the gas-phase reaction SnMe(OH)3 → SnMe(OH)2 + OH was studied in ωB97M-V//PBE0-D3(BJ) (remark: not checked against measurements), where its bond dissociation enthalpy at 298 K equals 384.4 kJ/mol, its ΔG$_{rxn}$ at 298 K and 1 bar equals 336 kJ/mol, its ΔG$_{rxn}$ at 500 K and 1 bar equals 303 kJ/mol and its ΔG$_{rxn}$ at 700 K and 1 bar equals 271 kJ/mol.

Substitutional Ru in Ge (germanium) (neutral defects at 1e20 cm⁻³) was studied in r²SCAN + T-matrix and Boltzmann transport (remark: this method missed its lab check), where its LTC at 300 K with the defect modelled solely by its mass difference ΔM equals 57.1 W/mK and its phonon thermal conductivity at 300 K with defect-induced force-constant changes but no mass difference equals 51.4 W/mK.

Within scalar-relativistic r²SCAN, an isolated pair of neutral Kr and Rh atoms (lowest electronic state found, spin-unrestricted) is found to have a N$_{α}$ − N$_{β}$ at R = 2.4 Å of 1, a N$_{α}$ − N$_{β}$ at R = 2.6 Å of 3, a N$_{α}$ − N$_{β}$ at R = 2.8 Å of 3 and a N$_{α}$ − N$_{β}$ at R = 3 Å of 3.

Within ωB97M-V/C-PCM//B3LYP-D4, the aqueous cleavage of the Si-O bond of Si(OSiH3)2(CH3)-OSiH3 (a cluster model of a low-k organosilicate) by HF with acetic acid (associative reaction path, 1 M etchant as a preformed complex, 3 added explicit waters) (remark: this method missed its lab check) is found to have a largest free energy barrier at 25 °C measured from the reactants or any preceding minimum of 82.1 kJ/mol and a log₁₀(k$_{TST}$/s⁻¹) per bond (25 °C, [preassociated etchant] = 1 M) of -1.6.

the gas-phase dissociative electron attachment e⁻ + BCl2(acac) → BCl2⁻ + acac (acac: acetylacetonato) was studied in B2GP-PLYP-D3(BJ)//ωB97X-D3(BJ) (remark: not checked against measurements), where its thermochemical threshold E$_{th}$(0 K) equals 4.56 eV.

N$_{2}$H$_{4}$ on a (2×2)-O overlayer at hcp hollows on Ru(0001), θ_O = 1/4 ML (not dissociated, surface concentration 0.99E14 cm-2) was studied in r²SCAN+rVV10, where its Bader charge on the adsorbate (net, positive for electron loss) equals 0.20 e and its Δφ upon adsorption equals -0.46 eV.

Within r²SCAN + transition-state theory with r²SCAN vibrations, the aluminum adatom on the mixed aluminum–copper-terminated (20$\bar{1}$) face of CuAl in the C2/m structure (lowest-energy p(1×1) displacement pattern found for the top atoms, Miller indices for β = 125°) (remark: this method missed its lab check on pure metals' adatoms; this form of the face wouldn't be stable in equilibrium) is found to have a log10 D$_{defect}$ (cm²/s) at 300 °C, ∥ [0$\bar{1}$0] of -6.9, a log10 of the surface-layer thickness–diffusivity product for mass transport (δD, cm^3 s^-1), 100 °C, along [0$\bar{1}$0], at exact stoichiometry of -21.1, a log10 of the surface-layer thickness–diffusivity product for mass transport (δD, cm^3 s^-1), 300 °C, along [0$\bar{1}$0], at exact stoichiometry of -17.2 and a log10 of the surface-layer thickness–diffusivity product for mass transport (δD, cm^3 s^-1), 400 °C, along [0$\bar{1}$0], at exact stoichiometry of -16.1.

Within rev-vdW-DF2//r²SCAN+rVV10, the reaction Mo(NMe2)4 → C8H23MoN4* + H* (by C-H scission; Mo(NMe2)4 = tetrakis(dimethylamido)molybdenum) on clean TiSi$_{2}$(001) with the C54 structure (1.57 nm² periodic slab model) (remark: r2SCAN+rVV10 missed its lab check on barriers; other bonds change too; the slab has a lower form) is found to have a reaction barrier from the adsorbed state of 0.71 eV and an E$_{TS}$ relative to the separated reactants of -3.56 eV.